DFT results

When Al-doped wurtzite CdS (P6₃mc) with 6.25% of the Cd sites replaced by Al (1.2×10²¹ cm⁻³) (ordered doping with neutral centers, lattice parameters constrained to undoped r2SCAN+rVV10 values, excluding spin-orbit coupling) is calculated with TASK on r²SCAN geometries (remark: not checked against measurements; the Fermi level is uncertain), the Fermi energy EF above the conduction-band minimum (CBM) is 1.181 eV.